DFT results

In₂AlAs₃ in I-4m2, substitutional Se on the As site (SeAs) (next to 2 Al and 2 In), on 1 of 15 sublattice sites by r2SCAN+rVV10 (remark: doubtful: it includes the strain energy of another functional's geometry) => substitution energy 0.46 eV
SiO₂ in Pna2₁ by MACE-MPA-0 (machine-learned potential) => formation energy from the elements -2.98 eV per atom; vs expt.: SiO2 (α-quartz): formation enthalpy = -910.7 kJ/mol, or -3.146 eV/atom (298 K, assessed for consistency with phase equilibria)